VTiZr<sub>2</sub>As<sub>2</sub> [Immm]
functional: DFT (PBEsol)
remark: doubtful
mixing enthalpy with respect to I4/mmm ZrTiAs and I4/mmm ZrVAs: -12.38 meV atom⁻¹